| Crystal | Case | Method | Remark | Result |
|---|---|---|---|---|
| a bilayer of H-MoSTe (S-Mo-Te from the bottom) on MoSe2 in AbA AcA stacking | sites lettered from the bottom, anions in capitals, strained to a common lattice | HSE06-D3(BJ) on r²SCAN+rVV10 geometries | not checked against measurements | electrostatic potential of the top vacuum region relative to the bottom one 1555.0 mV |
| MgCl2 (top)/H-MoTe2 (bottom) bilayer with antiparallel alignment and AbA AcB stacking | sites lettered from the bottom, anions in capitals, strained to a common lattice | HSE06-D3(BJ) on r²SCAN+rVV10 geometries | not checked against measurements | electrostatic potential of the top vacuum region relative to the bottom one 80.9 mV |
| a 5-layer stack of MoS2 in AbA CaC AcA CaC AbA stacking | sites lettered from the bottom, anions in capitals | HSE06-D3(BJ) on r²SCAN+rVV10 geometries | not checked against measurements | electrostatic potential of the top vacuum region relative to the bottom one 0.0 mV; vertical 2D polarization (up is positive) 0.000 pC/m |
| 5-layer stack of BN in Ab Bc Ca Bc Ab stacking | sites lettered from the bottom, anions in capitals | HSE06-D3(BJ) on r²SCAN+rVV10 geometries | not checked against measurements | electrostatic potential of the top vacuum region relative to the bottom one 0.0 mV; vertical 2D polarization (up is positive) 0.000 pC/m |
| a parallel bilayer of WSe2 in AbA BcB stacking | under a vertical pressure of 0.5 GPa, sites lettered from the bottom, anions in capitals | optB86b-vdW | not checked against measurements | electrostatic potential of the top vacuum region relative to the bottom one -57.8 mV; rigid-layer shear (C) mode frequency 16.0 cm^-1; layer-breathing phonon frequency with the layers treated as rigid 27.7 cm^-1; ΔE_VB at K (two highest valence bands) 67 meV; change in average atomic-site electrostatic potential from the bottom layer to the top layer -55.7 mV |
| a parallel bilayer of HfSe2 on GaSe midway between AbbA BcA and AbbA CaB stacking | sites lettered from the bottom, anions in capitals, strained to a common lattice | rev-vdW-DF2 | not checked against measurements | electrostatic potential of the top vacuum region relative to the bottom one -33.7 mV |
| 1L SnSe2 on 1L HfSe2 in parallel orientation with AbC BcA registry | sites lettered from the bottom, anions in capitals, strained to a common lattice | rev-vdW-DF2 | not checked against measurements | electrostatic potential of the top vacuum region relative to the bottom one -110.7 mV; rigid-layer shear (C) mode frequency 10.8 cm^-1; layer-breathing phonon frequency with the layers treated as rigid 26.5 cm^-1 |
| AbBcA BaCcB-stacked α-In2Se3 bilayer with the fourfold-coordinated sides facing outward | at +1% biaxial strain, sites lettered from the bottom, anions in capitals | HSE06-D3(BJ) on r²SCAN+rVV10 geometries | not checked against measurements | electrostatic potential of the top vacuum region relative to the bottom one 12.1 mV |
| MoSSe/MoSe2 van der Waals bilayer (AbA BcB, upper layer ordered S-Mo-Se from the interface) | sites lettered from the bottom, anions in capitals, strained to a common lattice | optB86b-vdW | not checked against measurements | electrostatic potential of the top vacuum region relative to the bottom one 559.8 mV; rigid-layer shear (C) mode frequency 20.0 cm^-1; layer-breathing phonon frequency with the layers treated as rigid 31.5 cm^-1 |
| WSe2/H-MoSTe heterobilayer (AbA CbC stacking, Janus layer S–Mo–Te, all listed bottom to top) | sites lettered from the bottom, anions in capitals, strained to a common lattice | optB86b-vdW | not checked against measurements | electrostatic potential of the top vacuum region relative to the bottom one 1298.1 mV; rigid-layer shear (C) mode frequency 14.3 cm^-1; layer-breathing phonon frequency with the layers treated as rigid 25.8 cm^-1 |
| bilayer of MoSSe (S-Mo-Se from the bottom) on WSe2 midway between AbA BaB and AbA CbC stacking | sites lettered from the bottom, anions in capitals, strained to a common lattice | optB86b-vdW | not checked against measurements | electrostatic potential of the top vacuum region relative to the bottom one 610.1 mV |
| single-layer HfS2 capped with an oppositely oriented SnS2 monolayer in the AbC AcB arrangement | sites lettered from the bottom, anions in capitals, strained to a common lattice | optB86b-vdW | not checked against measurements | electrostatic potential of the top vacuum region relative to the bottom one 10.0 mV; rigid-layer shear (C) mode frequency 17.2 cm^-1; layer-breathing phonon frequency with the layers treated as rigid 32.8 cm^-1 |
| two-layer SnS2 with antiparallel alignment and atomic planes ordered AbC AcB from bottom to top | at +2% biaxial strain, sites lettered from the bottom, anions in capitals | HSE06-D3(BJ) on r²SCAN+rVV10 geometries | not checked against measurements | electrostatic potential of the top vacuum region relative to the bottom one 8.8 mV |
| bilayer of MoSSe (S-Mo-Se from the bottom) in AbA AbA stacking | sites lettered from the bottom, anions in capitals | HSE06-D3(BJ) on r²SCAN+rVV10 geometries | not checked against measurements | electrostatic potential of the top vacuum region relative to the bottom one 1527.5 mV |
| bilayer of WSSe (S-W-Se from the bottom) on WSe2 midway between AbA BaB and AbA CbC stacking | sites lettered from the bottom, anions in capitals, strained to a common lattice | optB86b-vdW | not checked against measurements | electrostatic potential of the top vacuum region relative to the bottom one 642.4 mV |
| bilayer of WSSe (S-W-Se from the bottom) on MoSSe (Se-Mo-S from the bottom) in AbA BaB stacking | sites lettered from the bottom, anions in capitals, strained to a common lattice | rev-vdW-DF2 | not checked against measurements | electrostatic potential of the top vacuum region relative to the bottom one 15.7 mV; rigid-layer shear (C) mode frequency 17.4 cm^-1; layer-breathing phonon frequency with the layers treated as rigid 32.3 cm^-1 |
| parallel bilayer of CdBr2 on InSe midway between AbbA BcA and AbbA CaB stacking | sites lettered from the bottom, anions in capitals, strained to a common lattice | HSE06-D3(BJ) on r²SCAN+rVV10 geometries | not checked against measurements | electrostatic potential of the top vacuum region relative to the bottom one 57.4 mV |
| a bilayer of H-WSTe (Te-W-S from the bottom) on WSe2 in AbA BcB stacking | sites lettered from the bottom, anions in capitals, strained to a common lattice | optB86b-vdW | not checked against measurements | electrostatic potential of the top vacuum region relative to the bottom one -1342.0 mV; rigid-layer shear (C) mode frequency 13.0 cm^-1; layer-breathing phonon frequency with the layers treated as rigid 24.5 cm^-1 |
| AbA CaC AcA-stacked MoS2/WS2/MoS2 heterotrilayer (bottom layer first) | sites lettered from the bottom, anions in capitals, strained to a common lattice | HSE06-D3(BJ) on r²SCAN+rVV10 geometries | not checked against measurements | electrostatic potential of the top vacuum region relative to the bottom one 50.4 mV; vertical 2D polarization (up is positive) 0.446 pC/m |
| two-layer PtSe2 with antiparallel alignment and atomic planes ordered AbC AcB from bottom to top | under a vertical pressure of 8 GPa, sites lettered from the bottom, anions in capitals | HSE06-D3(BJ) on r²SCAN+rVV10 geometries | not checked against measurements | electrostatic potential of the top vacuum region relative to the bottom one 172.3 mV |
| parallel-stacked bilayer H-MoTe2 (AbA BcB) | at +1% biaxial strain, sites lettered from the bottom, anions in capitals | rev-vdW-DF2 | not checked against measurements | electrostatic potential of the top vacuum region relative to the bottom one -63.5 mV; rigid-layer shear (C) mode frequency 16.5 cm^-1; layer-breathing phonon frequency with the layers treated as rigid 24.8 cm^-1; ΔE_VB at K (two highest valence bands) 73 meV; change in average atomic-site electrostatic potential from the bottom layer to the top layer -60.3 mV |
| bilayer of α-In2Se3-type Ga2Se3 (fourfold side down) in AbBcA CaAbC stacking | sites lettered from the bottom, anions in capitals | rev-vdW-DF2 | not checked against measurements; rough, as the gap is nearly or fully closed | electrostatic potential of the top vacuum region relative to the bottom one -1969.5 mV; rigid-layer shear (C) mode frequency 11.4 cm^-1; layer-breathing phonon frequency with the layers treated as rigid 22.9 cm^-1 |
| bilayer of GaSe-type In2SSe (S-In-In-Se from the bottom) on InSe in AbbA CaaC stacking | sites lettered from the bottom, anions in capitals, strained to a common lattice | rev-vdW-DF2 | not checked against measurements | electrostatic potential of the top vacuum region relative to the bottom one 139.4 mV; rigid-layer shear (C) mode frequency 13.6 cm^-1; layer-breathing phonon frequency with the layers treated as rigid 23.8 cm^-1 |
| an antiparallel bilayer of PtS2 on H-MoTe2 in AbA CbA stacking | sites lettered from the bottom, anions in capitals, strained to a common lattice | rev-vdW-DF2 | not checked against measurements | electrostatic potential of the top vacuum region relative to the bottom one -407.8 mV; rigid-layer shear (C) mode frequency 17.9 cm^-1; layer-breathing phonon frequency with the layers treated as rigid 24.0 cm^-1 |